First-principles data

O_i–W_Hf in monoclinic HfO2 (charge -1, spin 1/2, about C1 symmetry, nucleus: O with 1 W at 1.96 Å and 3 Hf at 2.18 to 2.83 Å, 1.96 Å from the atom with the most spin) was studied in HSE06, where its ¹⁷O hyperfine coupling (Axx + Ayy + Azz)/3 equals -1.12 MHz, its ¹⁷O dipolar hyperfine coupling T (A∥ = a_iso + 2T) equals -6.17 MHz, its nuclear quadrupole coupling constant of ¹⁷O equals -3.68 MHz, its quadrupolar asymmetry parameter ηQ equals 0.19, its ∫(ρ↑ − ρ↓) dV over the atom's Voronoi cell equals 0.031 electrons and its net p-electron spin within the atom's projector augmented-wave sphere equals 0.012 electrons.